Simulation summary

When the (110) surface of fluorite-type CoSi2 in Fm-3m (9.4 Å film) is calculated with DFT (r2SCAN), the E_vac − E_F is 4.96 eV. Experiment gives CoSi2 (Fm-3m) a work function of 4.55 eV (polycrystal).
We ran DFT-PBE on the CuNi3 (100) surface in I4/mmm (7.1 Å film) and found that its E_vac − E_F is 4.81 eV.
When the CrCdTe2 (010) surface in R3m (8.9 Å film) is calculated with DFT-PBEsol, the E_vac − E_F is 4.67 eV.
We ran DFT-PBEsol on the CuNi2Co2 (001) surface in Immm (18.6 Å film) and found that its E_vac − E_F is 4.58 eV.